Calculated properties

With GGA-PBE, we obtain for ordered InP0.6As0.4 (I-4m2) (remark: doubtful: it includes the strain energy of another functional's geometry) an E_f of -0.2 eV atom⁻¹.

Calculations on a (110)-oriented surface of thortveitite-type In2Si2O7 (slab thickness = 5.2 Å) with GGA-PBE (remark: doubtful: it includes the strain energy of another functional's geometry) yield an E_surf of 0.8 J/m^2.